Simulation summary

Crystal, Functional, Remark, Thermochemical threshold at 0 K [eV]
gas-phase dissociative ionization e⁻ + GaMe(SMe) → Ga(SMe) + CH3⁺ + 2 e⁻, PBE0-D3(BJ)//ωB97X-D3(BJ), not checked against measurements, 11.23